DFT results

With r²SCAN+rVV10, we obtain for mercury at the zinc position ($\mathrm{Hg_{Zn}}$) in chalcopyrite-type ZnSiP$_{2}$ (1 in 10) (remark: doubtful: it includes the strain energy of another functional's geometry) a substitution energy of 1.21 eV. With r²SCAN+D3(BJ), we obtain for hafnium at the yttrium position ($\mathrm{Hf_{Y}}$) in Ru$_{5}$Zr$_{4}$Y (P4/mmm, no. 123) (1 in 4) a substitution energy of -0.63 eV. Calculations on zirconium at the vanadium position ($\mathrm{Zr_{V}}$) in tetragonal scheelite VBiO$_{4}$ (1 in 4) with MS0 (remark: doubtful: it includes the strain energy of another functional's geometry) yield a substitution energy of -0.87 eV. With SG4, we obtain for gallium at the germanium position ($\mathrm{Ga_{Ge}}$) in Sr$_{2}$GeAsSb (P$\bar{1}$, no. 2) (1 in 6) (remark: doubtful: it includes the strain energy of another functional's geometry) a substitution energy of -0.22 eV. Calculations on aluminum at the mercury position ($\mathrm{Al_{Hg}}$) (site 3 of 4) in Hg$_{4}$Mg$_{2}$Se$_{3}$Te$_{3}$ (P1, no. 1) (1 in 12) with r²SCAN+SOC (remark: doubtful: it includes the strain energy of another functional's geometry) yield a substitution energy of -0.58 eV. With SevenNet-l3i5 (machine-learned potential), we obtain for Ni substituting for Mn (3-fold site) in Mn6B2Si (Immm) (1 in 24) a substitution energy of 0.17 eV. With GGA-PBEsol, we obtain for Co substituting for Hg in Cu2HgSiS4 (Pmn21) (1 in 4) a substitution energy of 0.30 eV. Calculations on zinc at the copper position ($\mathrm{Zn_{Cu}}$) in Cu$_{2}$LaSb$_{2}$S$_{2}$O$_{4}$ (Fmmm, no. 69) (1 in 6) with vdW-DF-cx (remark: doubtful: it includes the strain energy of another functional's geometry) yield a substitution energy of -1.00 eV. Calculations on europium at the strontium position ($\mathrm{Eu_{Sr}}$) in Al$_{2}$CuSr (R$\bar{3}$m, no. 166) (1 in 8) with HSE yield a substitution energy of -0.15 eV. Calculations on niobium at the titanium position ($\mathrm{Nb_{Ti}}$) (next to 3 C and 1 N) in Ti$_{8}$C$_{3}$N$_{2}$ (C2/m, no. 12) (1 in 16) with r²SCAN yield a substitution energy of 0.47 eV. With r²SCAN+rVV10, we obtain for magnesium at the aluminum position ($\mathrm{Mg_{Al}}$) in WMnAl$_{2}$O$_{8}$ (Cmmm, no. 65) (1 in 4) a substitution energy of 2.97 eV. With r²SCAN+rVV10, we obtain for indium at the lead position ($\mathrm{In_{Pb}}$) in PbClBr (Pnma, no. 62) (1 in 8) a substitution energy of 1.30 eV. With r²SCAN+SOC, we obtain for Cd substituting for Ga in Au5Ga2Ge2 (C2/m) (1 in 6) (remark: doubtful: it includes the strain energy of another functional's geometry) a substitution energy of -0.06 eV. Calculations on cadmium at the zinc position ($\mathrm{Cd_{Zn}}$) in ZnAg$_{2}$ScF$_{7}$ (Imm2, no. 44) (1 in 4) with DFT-LDA (remark: doubtful: it includes the strain energy of another functional's geometry) yield a substitution energy of 1.10 eV. With rVV10, we obtain for Sn substituting for As in gray As (R-3m) (1 in 54) (remark: doubtful) a substitution energy of -0.04 eV. With GGA-PBEsol, we obtain for scandium at the copper position ($\mathrm{Sc_{Cu}}$) (site 1 of 2) in famatinite-type Cu$_{3}$AsSe$_{4}$ (1 in 12) a substitution energy of -2.26 eV.